YGaAl$_2$O$_6$ in R3 by PBEsol -> volume 10 Å³ per atom